DFT results

According to diffusion Monte Carlo on cohesion (with LDA's fixed nodes), tetragonal MgZnSi2As4 in I-4, #82 has a cohesive energy by diffusion Monte Carlo of 3.25 eV per atom.

When GeTe (R3m) is measured, the cohesive energy is 589 kJ/mol (heats of formation). According to diffusion Monte Carlo on cohesion (with LDA's fixed nodes), α-germanium telluride has a cohesive energy by diffusion Monte Carlo of 3.06 eV per atom.